We ran MACE-MPA-0 (machine-learned potential) on rubidium lithium indium hydride (Rb2LiInH6) (Fm-3m, cubic) and found that its lowest optical phonon frequency at Γ (imaginary shown as negative) is 84.27 cm-1.